Computed values

calcium lead germanide (Ca2PbGe2) (space group P4/mbm, tetragonal) / r²SCAN / bulk modulus B 48 GPa
Zn3BeS4 (space group R3m) / BSE on r²SCAN / Be K-edge linear dichroism 8.25 Mb / E_CBM − E_peak for the first Be K-edge XANES peak (BSE) 0.7 eV
copper indium aluminum sulfide (Cu2InAlS4) (space group I-4, tetragonal) / HSE / maximum directional lattice thermal conductivity κ_lat at T = 300 K (BTE with HSE06 force constants) 6.03 W/mK
Mn4Fe3Al (space group R-3m) / r²SCAN / calculated VBM–CBM gap 0.00 eV
MAX-phase V2GaC / G0W0@r²SCAN / G0W0 electron lifetime at 2 eV 3.17 fs / hot-electron inelastic mean free path at 2 eV calculated with G0W0 0.7 nm / hot-electron inelastic mean free path at 5 eV calculated with G0W0 0.5 nm / inelastic lifetime τ of 2 eV holes in the G0W0 approximation 6.3 fs / hot-hole inelastic mean free path λh at 2 eV from one-shot GW 1.6 nm
InAsTe3 (space group P21/c, monoclinic) / HSE / magnetic moment per atom 0.00 μ_B/atom
Mn-Pt-Ga compound Mn3Pt12Ga (space group Im-3m, cubic) / r²SCAN / heat of formation -0.49 eV/atom
Fe4GaAl3 (space group I4/mmm), (211) surface / r²SCAN / E_surf 1.92 J/m2
Nb7B4C4 (space group Immm, orthorhombic) / isotropic Eliashberg theory in r²SCAN / isotropic Eliashberg Tc 0.5 K
zinc-blende BP / a model fitted to full electron-phonon transport (PBEsol, on bands fitted to HSE06's, with spin-orbit coupling) / p-type PF_max (averaged over directions, model fitted to full electron-phonon matrix elements) 120 μW/(cm K²)
Zr2S (space group Pnnm), (310) surface / r²SCAN / E_surf 1.49 J/m2
MgFe2Mo2O8Cl2 (space group C2/m, monoclinic) / r²SCAN / shear modulus G 23 GPa / modulus of elasticity in tension 61 GPa